First-principles data

| Crystal | Symmetry | Case | Theory | QS(Au) [mm/s] | Au-site Vzz [×10²¹ V/m²] | Asymmetry parameter of the electric field gradient at Au |
|---|---|---|---|---|---|---|
| Mg4PdPt2Au | R-3m, no. 166 | recoil-free γ-ray resonance absorption by gold-197 | DFT (r2SCAN) | 0.11 | 1.03 | 0.00 |